Computed values

trigonal WCrAl (space group P3m1) was studied in r²SCAN, where its mean atoms-in-molecules (AIM) basin volume for W equals 21.8 Å3, its mean atoms-in-molecules (AIM) basin volume for Cr equals 12.6 Å3 and its mean atoms-in-molecules (AIM) basin volume for Al equals 8.5 Å3. Within r2SCAN+rVV10, triclinic C12H12N2O2S2 (space group P-1) is found to have a mean atoms-in-molecules (AIM) basin volume for C of 8.9 Å3, a mean atoms-in-molecules (AIM) basin volume for H of 6.2 Å3, a mean atoms-in-molecules (AIM) basin volume for O of 16.5 Å3, a mean atoms-in-molecules (AIM) basin volume for N of 13.1 Å3 and a mean atoms-in-molecules (AIM) basin volume for S of 25.4 Å3. C15H15NO6S (space group P-1) was studied in r2SCAN+rVV10, where its mean atoms-in-molecules (AIM) basin volume for C equals 9.4 Å3, its mean atoms-in-molecules (AIM) basin volume for H equals 6.2 Å3, its mean atoms-in-molecules (AIM) basin volume for O equals 16.7 Å3, its mean atoms-in-molecules (AIM) basin volume for N equals 13.4 Å3 and its mean atoms-in-molecules (AIM) basin volume for S equals 5.9 Å3. Within r²SCAN, monoclinic Ag3Au2Bi2 (space group C2/m) is found to have a mean atoms-in-molecules (AIM) basin volume for Ag of 18.6 Å3, a mean atoms-in-molecules (AIM) basin volume for Au of 22.3 Å3 and a mean atoms-in-molecules (AIM) basin volume for Bi of 25.3 Å3.